According to RPBE, a (11-20)-oriented surface of trigonal GaAlNP in P3m1, trigonal (5.2 Å thick film) has an electron affinity χ of 3.87 eV. According to HSE06@PBE, a 2D slab of orthorhombic tungsten dioxydibromide in Pmma, orthorhombic (2-layer) has an electron affinity χ of 5.66 eV. According to DFT (LDA), a (101)-oriented surface of tetragonal thallium monoselenide in I4/mcm, tetragonal (10.3 Å thick film) has an electron affinity χ of 4.66 eV. According to DFT-PBE, the (010) surface of In2GaAlSb4 in Cm (9.1 Å film) has an electron affinity χ of 3.89 eV. At the PBEsol+D3(BJ) level, a 2D slab of Sb2Te2S shows an electron affinity χ of 4.43 eV. At the HSE06@PBE level, a 2D slab of monoclinic Sb4S3Se3 in P2/m, monoclinic (3-layer) shows an electron affinity χ of 4.84 eV. According to PBE+D3(BJ), a (11-20)-oriented surface of trigonal CaAl2PbSi in P3m1, trigonal (4.3 Å thick film) has an electron affinity χ of 3.51 eV. According to vdW-DF2, a (001) film of MgZnO2 (about 9 Å thick ({100} on the underlying cubic axes)) has an electron affinity χ of 3.37 eV. At the DFT (LDA) level, the (10-10) surface of wurtzite CdTe in P63mc (12.1 Å film) shows an electron affinity χ of 4.51 eV. Measurements on CdTe (cubic, F-43m) find an electron affinity of 4.28 eV. At the DFT (r2SCAN) level, a (010)-oriented surface of monoclinic Sn2Sb2Se5 in Cm, monoclinic (8.9 Å thick film) shows an electron affinity χ of 4.56 eV. At the optB88-vdW level, a 2D slab of hexagonal WAsBr in P63mc, hexagonal (1-layer) (remark: doubtful) shows an electron affinity χ of 5.05 eV. According to HSE06@PBE, the (110) surface of HfMoN2O2 in C2/m (7.5 Å film) has an electron affinity χ of 4.19 eV.